Simulation summary

Q: What does r2SCAN+rVV10 give for the etch step *Hf + *OH + HCl(g) → *Hf-Cl + H2O(g) (HCl turning OH into H2O; once the site has reacted with 1 HCl) on bare monoclinic HfO2(001) (1.06 nm² cell) (remark: the surface is metastable, as it has a lower form)?
A: The bond length of the newly formed Hf–Cl bond in the product state is 2.46 Å.